Computed values

With DFT-PBEsol, we obtain for NiAg<sub>2</sub>Cu<sub>4</sub> in I4mm (-4.5% biaxial strain in the (001) plane) (remark: doubtful) a half-trace of the in-plane stress tensor (compression negative) of -3.500 GPa.
With revPBE, we obtain for ordered Sn<sub>0.2</sub>Ge<sub>0.8</sub>S in R3m an orientationally averaged effective hole mass (harmonic average) of 0.216 m_0.
With vdW-DF-cx, we obtain for TaSbO5 in I4mm a computed electronic band gap of 1.99 eV.
With DFT-PBEsol, we obtain for GaAl<sub>2</sub>Sb<sub>3</sub> in Imm2 (+2.25% uniaxial strain along [010], other dimensions held) (remark: doubtful) an electron effective mass m* of 0.05 m_0.